Simulation summary

Compound; Symmetry; System; experiment; Functional; Remark; Result
a free-standing (001) film of 6 cation layers cut from tetragonal (P42/nmc) Hf0.5Zr0.5O2; -; indexed on a 3.6 × 3.6 × 5.2 Å cell, Hf and Zr in alternate planes, with 4 H2O taken up on each face per 26 Å² cell; -; r2SCAN on r2SCAN+rVV10 geometries; "the same calculation in r2SCAN+rVV10 missed its lab check; it may have no barrier to the lower form; only metastable"; γ_surf (mean of both faces, relative to the crystal and free H2O at 0 K) -0.78 J/m²
unsupported (010) thin film of β-phase (C2/m) Ga₂O₃ with a thickness of 10 cation layers; -; top and bottom surfaces each with 3 NH₃ added per 69 Å², Miller indices of the 12.2 × 3.0 × 5.8 Å cell; -; r2SCAN+rVV10; not checked against measurements; "γ_surf (mean of both faces, relative to the crystal and free NH3 at 0 K) 0.59 J/m²; formation energy relative to the bulk β (C2/m) phase and gas-phase NH₃ at 0 K 126.4 meV per cation; total-energy change on adsorption per NH₃ added to the pristine slab (negative if stabilizing) -1.719 eV"
T-phase (P42/nmc) ZrO₂ (110) film with 6 layers of metal ions and vacuum on both sides; -; top and bottom surfaces each with 2 HF added per 26 Å², Miller indices of the 3.6 × 3.6 × 5.2 Å cell; -; HSE06 on r2SCAN+rVV10 geometries; "not checked against measurements; it may have no barrier to the lower form; only metastable"; "γ_surf (mean of both faces, relative to the crystal and free HF at 0 K) -0.92 J/m²; energy above the monoclinic bulk (space group P21/c), with HF referenced to the free molecule at 0 K -158.4 meV per cation"
Co(2-1-10) surface; #194; non-reconstructed, misoriented from (10-10), terraces capped by a narrowly spaced plane pair, second most energetically favorable edge termination at the PBEsol level, its lowest-coordination site being Co with 5 nearest neighbors; Co (phase not stated): mean surface energy 2.282 J/m² (high temperature, printed temperature unit doubtful); LDA on rescaled PBEsol geometries; not checked against measurements; γ_surf 3.69 J/m²
isolated slab with 2 metal-atom layers built from bulk antipolar Pbca HfO₂ in the (100) orientation; -; indices based on a 10.0 × 5.2 × 5.0 Å unit cell, bare surfaces; -; one-shot HSE06 on r2SCAN+rVV10 orbitals and geometries; "not checked against measurements; it may have no barrier to the lower form; only metastable"; "γ_surf (mean of both faces) 1.78 J/m²; excess energy over the monoclinic bulk crystal (space group P21/c) 1521.6 meV per cation"
(110)-cut slab of alpha-PbO₂-type GeO₂ (Pbcn) with 2 cationic layers and vacuum on both sides; -; indices based on a 4.3 × 5.3 × 4.8 Å unit cell, bare surfaces; -; r2SCAN on r2SCAN+rVV10 geometries; not checked against measurements; "γ_surf (mean of both faces) 1.31 J/m²; relative energy E_rel (bulk P42/mnm rutile = 0) 779.6 meV per cation; bulk energy difference ΔE (parent crystal minus P42/mnm rutile) 108.8 meV per cation; abs(E_vac(top face) − E_vac(bottom face)) 0.00 eV"
a free-standing (0001) film of 4 cation layers cut from hexagonal (P-3m1) La2O3; -; indexed on a 3.9 × 3.9 × 6.1 Å cell, 2×2 cell, with 1 × (3 O replaced by 2 N) on each face per 53 Å² cell; -; PBEsol on r2SCAN+rVV10 geometries; not checked against measurements; "γ_surf (mean of both faces, relative to the crystal and free NH3 and H2O at 0 K) 2.81 J/m²; energy relative to the bulk hexagonal (P-3m1) phase and free NH3 and H2O at 0 K 1172.2 meV per cation; energy to replace 3 O of the bare film with 2 N, using NH₃ and producing H₂O (negative if favored) 6.729 eV; abs(E_vac(top face) − E_vac(bottom face)) 0.00 eV"